DFT results

Compound, Space group, Theory, Result
Ti5In2C3, No. 166, r2SCAN meta-GGA, per-atom electron population of the occupied Ti(3d) states 2.8; centroid of the occupied Ti 3d PDOS (E_F = 0) -2.44 eV; per-atom electron population of the occupied In(5s) states 1.2; centroid of the occupied In 5s PDOS (E_F = 0) -5.44 eV; per-atom electron population of the occupied In(5p) states 2.3; centroid of the occupied In 5p PDOS (E_F = 0) -2.83 eV
In2Sn2S5, No. 12, r2SCAN+rVV10, per-atom electron population of the occupied S(3p) states 4.6; VBM-referenced center of mass of the occupied S 3p partial DOS -3.59 eV
Ba8NiAg2, No. 12, r2SCAN+rVV10, per-atom electron population of the occupied Ba(5p) states 6.0; centroid of the occupied Ba 5p PDOS (E_F = 0) -14.51 eV; per-atom electron population of the occupied Ni(3d) states 9.2; centroid of the occupied Ni 3d PDOS (E_F = 0) -1.66 eV; per-atom electron population of the occupied Ag(4d) states 9.9; centroid of the occupied Ag 4d PDOS (E_F = 0) -5.01 eV
HfVCo, No. 38, r2SCAN meta-GGA, per-atom electron population of the occupied Hf(5d) states 3.2; centroid of the occupied Hf 5d PDOS (E_F = 0) -2.04 eV; per-atom electron population of the occupied V(3d) states 4.0; centroid of the occupied V 3d PDOS (E_F = 0) -1.56 eV; per-atom electron population of the occupied Co(3d) states 7.8; centroid of the occupied Co 3d PDOS (E_F = 0) -2.28 eV
AcScPd2Ga2, No. 164, r2SCAN meta-GGA, per-atom electron population of the occupied Pd(4d) states 9.2; centroid of the occupied Pd 4d PDOS (E_F = 0) -3.45 eV; per-atom electron population of the occupied Ga(4s) states 1.2; centroid of the occupied Ga 4s PDOS (E_F = 0) -6.54 eV; per-atom electron population of the occupied Ga(4p) states 2.3; centroid of the occupied Ga 4p PDOS (E_F = 0) -2.42 eV
Au4In, No. 74, r2SCAN meta-GGA, per-atom electron population of the occupied Au(5d) states 9.7; centroid of the occupied Au 5d PDOS (E_F = 0) -4.61 eV; per-atom electron population of the occupied In(5s) states 1.4; centroid of the occupied In 5s PDOS (E_F = 0) -6.12 eV; per-atom electron population of the occupied In(5p) states 2.4; centroid of the occupied In 5p PDOS (E_F = 0) -4.24 eV
Na2UO3, No. 12, r2SCAN+U, per-atom electron population of the occupied U(6d) states 1.5; VBM-referenced center of mass of the occupied U 6d partial DOS -4.89 eV; per-atom electron population of the occupied U(5f) states 2.8; VBM-referenced center of mass of the occupied U 5f partial DOS -1.26 eV; per-atom electron population of the occupied O(2p) states 4.9; VBM-referenced center of mass of the occupied O 2p partial DOS -4.09 eV
Pb5Bi2Po2S6, No. 164, r2SCAN+rVV10, per-atom electron population of the occupied Pb(6s) states 1.9; VBM-referenced center of mass of the occupied Pb 6s partial DOS -7.38 eV; per-atom electron population of the occupied Pb(6p) states 1.5; per-atom electron population of the occupied Bi(6s) states 2.0; VBM-referenced center of mass of the occupied Bi 6s partial DOS -10.57 eV; per-atom electron population of the occupied Bi(6p) states 2.5
Y2NiCoO6, No. 148, r2SCAN+U, per-atom electron population of the occupied O(2p) states 5.0; VBM-referenced center of mass of the occupied O 2p partial DOS -3.14 eV
K2Sc2HfTe6, No. 12, r2SCAN+rVV10, per-atom electron population of the occupied K(3p) states 6.0; VBM-referenced center of mass of the occupied K 3p partial DOS -14.47 eV; per-atom electron population of the occupied Sc(3d) states 1.7; per-atom electron population of the occupied Hf(5d) states 2.7; per-atom electron population of the occupied Te(5s) states 1.8; VBM-referenced center of mass of the occupied Te 5s partial DOS -10.80 eV
La4CuSn8, No. 25, r2SCAN meta-GGA, per-atom electron population of the occupied Sn(5s) states 1.4; centroid of the occupied Sn 5s PDOS (E_F = 0) -7.00 eV; per-atom electron population of the occupied Sn(5p) states 2.7; centroid of the occupied Sn 5p PDOS (E_F = 0) -2.13 eV
Y3Pt2AuZn3, P-62m, r2SCAN meta-GGA, per-atom electron population of the occupied Y(4d) states 2.3; centroid of the occupied Y 4d PDOS (E_F = 0) -2.66 eV; per-atom electron population of the occupied Pt(5d) states 9.1; centroid of the occupied Pt 5d PDOS (E_F = 0) -3.60 eV; per-atom electron population of the occupied Au(5d) states 9.7; centroid of the occupied Au 5d PDOS (E_F = 0) -5.20 eV
CoGa2IrO8, Cmmm, r2SCAN+U, per-atom electron population of the occupied Ir(5d) states 6.2; centroid of the occupied Ir 5d PDOS (E_F = 0) -4.77 eV; per-atom electron population of the occupied O(2p) states 4.8; centroid of the occupied O 2p PDOS (E_F = 0) -3.69 eV
HgSnF6, No. 148, r2SCAN meta-GGA, per-atom electron population of the occupied F(2p) states 5.6; VBM-referenced center of mass of the occupied F 2p partial DOS -2.04 eV
V3W2Mo3, No. 71, r2SCAN meta-GGA, per-atom electron population of the occupied V(3d) states 3.9; centroid of the occupied V 3d PDOS (E_F = 0) -1.57 eV; per-atom electron population of the occupied W(5d) states 4.9; centroid of the occupied W 5d PDOS (E_F = 0) -2.54 eV; per-atom electron population of the occupied Mo(4d) states 5.3; centroid of the occupied Mo 4d PDOS (E_F = 0) -2.55 eV
Ruddlesden–Popper K3Cd2F7, No. 139, r2SCAN meta-GGA, per-atom electron population of the occupied K(3p) states 6.0; VBM-referenced center of mass of the occupied K 3p partial DOS -11.04 eV; per-atom electron population of the occupied Cd(4d) states 9.9; VBM-referenced center of mass of the occupied Cd 4d partial DOS -5.11 eV; per-atom electron population of the occupied F(2p) states 5.8; VBM-referenced center of mass of the occupied F 2p partial DOS -1.93 eV
AgPb2NpS5, No. 36, r2SCAN+rVV10, per-atom electron population of the occupied Ag(4d) states 9.7; VBM-referenced center of mass of the occupied Ag 4d partial DOS -3.48 eV; per-atom electron population of the occupied Pb(6s) states 1.9; VBM-referenced center of mass of the occupied Pb 6s partial DOS -6.96 eV; per-atom electron population of the occupied Pb(6p) states 1.5; per-atom electron population of the occupied Np(6d) states 2.6
BaRu3O12, No. 161, r2SCAN meta-GGA, per-atom electron population of the occupied Ba(5p) states 5.9; centroid of the occupied Ba 5p PDOS (E_F = 0) -12.17 eV; per-atom electron population of the occupied Ru(4d) states 5.1; centroid of the occupied Ru 4d PDOS (E_F = 0) -7.16 eV; per-atom electron population of the occupied O(2p) states 4.6; centroid of the occupied O 2p PDOS (E_F = 0) -4.27 eV
MgSnAsP, No. 9, r2SCAN+rVV10, per-atom electron population of the occupied Sn(5s) states 1.3; VBM-referenced center of mass of the occupied Sn 5s partial DOS -7.91 eV; per-atom electron population of the occupied Sn(5p) states 2.2; per-atom electron population of the occupied As(4s) states 1.7; VBM-referenced center of mass of the occupied As 4s partial DOS -10.25 eV; per-atom electron population of the occupied As(4p) states 4.1
LaTaNbGe2, No. 119, r2SCAN meta-GGA, per-atom electron population of the occupied Nb(4d) states 4.3; centroid of the occupied Nb 4d PDOS (E_F = 0) -1.99 eV; per-atom electron population of the occupied Ge(4s) states 1.3; centroid of the occupied Ge 4s PDOS (E_F = 0) -9.06 eV; per-atom electron population of the occupied Ge(4p) states 2.9; centroid of the occupied Ge 4p PDOS (E_F = 0) -2.95 eV
Ce2Sc2Si2C, No. 139, r2SCAN meta-GGA, per-atom electron population of the occupied Ce(5d) states 2.0; per-atom electron population of the occupied Ce(4f) states 1.2; centroid of the occupied Ce 4f PDOS (E_F = 0) -0.26 eV; per-atom electron population of the occupied Sc(3d) states 1.7; per-atom electron population of the occupied Si(3p) states 3.2; centroid of the occupied Si 3p PDOS (E_F = 0) -1.72 eV
Zr3InN, Pmmm, r2SCAN meta-GGA, per-atom electron population of the occupied N(2p) states 4.0; centroid of the occupied N 2p PDOS (E_F = 0) -5.37 eV
Y2FeRuSi2, No. 115, r2SCAN meta-GGA, per-atom electron population of the occupied Si(3p) states 3.1; centroid of the occupied Si 3p PDOS (E_F = 0) -3.03 eV
V6RhIr, Pm-3, r2SCAN meta-GGA, per-atom electron population of the occupied V(3d) states 3.9; centroid of the occupied V 3d PDOS (E_F = 0) -1.93 eV; per-atom electron population of the occupied Rh(4d) states 8.2; centroid of the occupied Rh 4d PDOS (E_F = 0) -3.79 eV; per-atom electron population of the occupied Ir(5d) states 7.8; centroid of the occupied Ir 5d PDOS (E_F = 0) -4.09 eV